compound	symmetry	case	method	isotropic hyperfine parameter a for ¹¹B [MHz]	¹¹B anisotropic hyperfine constant b (A∥ = a + 2b) [MHz]	¹¹B quadrupolar coupling constant C$_{Q}$ [MHz]	spin density integrated over the atom's Voronoi cell [electrons]
BN	F-43m	Mn on B's site, charge +1, spin 1/2, about D2d symmetry, nucleus: B with 4 N at 1.56 Å, 5.12 Å from the atom with the most spin, mean of 4 alike	DD-PBE0 on HSE06 geometries	0.44	0.17	-0.09	0.000